1. ordered NbAs0.5P0.5 [P1], hafnium-on-niobium substitution (site 2 of 4), 1 of 12 replaced: PET-OMAD-S (machine-learned potential) substitutional energy -0.45 eV
2. ordered K0.4Na0.6Br [I4/mmm], rubidium-on-potassium substitution, 1 of 10 replaced: r2SCAN substitutional energy 0.16 eV
3. Na3BN2 [P2_1/c], mercury-on-boron substitution, 1 of 4 replaced: MACE-MPA-0 (machine-learned potential) substitutional energy 5.04 eV
4. Si, substitutional germanium, 1 of 54 replaced: AM05 (remark: doubtful: it includes the strain energy of another functional's geometry) substitutional energy 0.06 eV
5. O3-type NaCrS2 [R-3m], iodine-on-sulfur substitution, 1 of 14 replaced: AM05 (remark: doubtful: it includes the strain energy of another functional's geometry) substitutional energy 1.64 eV
6. IrRhAl4 intermetallic [I4/mmm], nickel-on-rhodium substitution, 1 of 4 replaced: PBE substitutional energy 0.94 eV
7. Pb2CdS2Se [P3m1], In substituting for Cd, 1 in 4: PBE (remark: doubtful) substitutional energy 0.33 eV
8. ordered Sc0.5Al0.5N [R-3m], germanium-on-aluminum substitution, 1 of 7 replaced: TPSS (remark: doubtful: it includes the strain energy of another functional's geometry) substitutional energy 3.79 eV
9. ordered W0.5Mo0.5N [Pmm2], tin-on-molybdenum substitution, 1 of 8 replaced: PBEsol substitutional energy 3.35 eV
10. ZnSnP2 (zinc tin phosphide) [P-4m2], germanium-on-phosphorus substitution, 1 of 16 replaced: r2SCAN+D3(BJ) substitutional energy 1.43 eV
11. Cd2HgS3 [Imm2], In substituting for Cd, under -0.75% of biaxial strain in the (001) plane, 1 in 10: LDA (remark: doubtful: it includes the strain energy of another functional's geometry) substitutional energy 0.48 eV
12. HfZrS2Se2 [Pm], bromine-on-selenium substitution (next to 2 Hf and 1 Zr), 1 of 8 replaced: LDA (remark: doubtful: it includes the strain energy of another functional's geometry) substitutional energy -0.94 eV
13. ordered SnS1.5Se0.5 [Ima2], aluminum-on-tin substitution (next to 5 S and 1 Se), 1 of 8 replaced: WC (remark: doubtful: it includes the strain energy of another functional's geometry) substitutional energy -0.74 eV
14. SiC4 [R3m], nitrogen-on-carbon substitution (site 8 of 8), 1 of 32 replaced: LDA (remark: doubtful: it includes the strain energy of another functional's geometry) substitutional energy -1.65 eV
15. GaAlO3 (gallium aluminum oxide) [R3], zinc-on-aluminum substitution (site 2 of 2), 1 of 8 replaced: LDA (remark: doubtful: it includes the strain energy of another functional's geometry) substitutional energy 5.96 eV
16. CdHgZn2Se2S2 [Pm], lithium-on-mercury substitution, 1 of 4 replaced: PBE (remark: doubtful: it includes the strain energy of another functional's geometry) substitutional energy -1.28 eV
17. Mg2Ag intermetallic [I4/mmm], cadmium-on-magnesium substitution, 1 of 18 replaced: PBE (remark: doubtful: it includes the strain energy of another functional's geometry) substitutional energy 0.02 eV
18. TiMo3Al3 intermetallic [R3], zirconium-on-titanium substitution, 1 of 5 replaced: PBE (remark: doubtful: it includes the strain energy of another functional's geometry) substitutional energy 0.52 eV
19. alpha-Hg3S2Cl2, arsenic-on-sulfur substitution, 1 of 8 replaced: r2SCAN substitutional energy 1.50 eV
20. MoSi4C5 [P3m1], boron-on-silicon substitution (site 4 of 4), 1 of 16 replaced: SevenNet-l3i5 (machine-learned potential) substitutional energy 1.02 eV
21. moissanite-6H (SiC), vanadium-on-silicon substitution (site 2 of 3), 1 of 24 replaced: LDA (remark: doubtful: it includes the strain energy of another functional's geometry) substitutional energy 2.56 eV
22. zinc-blende ScN [F-43m], Pb substituting for Sc, 1 in 16: PET-OMat-S+D3(BJ) (machine-learned potential) substitutional energy 4.89 eV
23. SiO2 [I4_1/amd], silver-on-silicon substitution, 1 of 10 replaced: PBE+D3 (remark: doubtful: it includes the strain energy of another functional's geometry) substitutional energy 10.96 eV
24. MgCu2-type ScNi2, titanium-on-scandium substitution, 1 of 8 replaced: r2SCAN substitutional energy 0.57 eV